Calculated properties

Within r²SCAN, Cr3S4-type FeTi2S4 in C2/m, #12 is found to have a computed band gap E_g of 0.00 eV.
Within r²SCAN, UPtAs in P-3m1, #164 is found to have a cell volume per atom of 21.1 A^3/atom.
FeCl2F in Cc was studied in r2SCAN+U+rVV10, where its maximum atomic magnetic moment μ_max equals 3.89 μB, its saturation magnetic polarisation J_s equals 0.00 T and its energy of the lowest non-ferromagnetic order relative to the ferromagnetic state equals -129 meV per magnetic atom.
Within r²SCAN, Cu3Nb2O8 in P-1, #2 is found to have a crystal density of 5.59 g/cm³, an energy relative to competing phases of 24 meV atom⁻¹ and a cohesive energy (E_coh) of 5.52 eV atom⁻¹.
Lu2OSe2 in P21/c, #14 was studied in r2SCAN+rVV10, where its magnetic moment per atom equals 0.00 μB/atom.
ThIrGe3 in I4mm was studied in r²SCAN, where its cell volume per atom equals 19.6 A^3/atom.
Within G0W0 from r2SCAN, CsNaBr2 in P4/mmm, #123 is found to have a computed E_g,dir − E_g (G0W0, no excitonic effects) of 0.17 eV.
Ra3Sm4O9 in P-6, #174 was studied in r²SCAN, where its ΔE_f equals -3.18 eV atom⁻¹.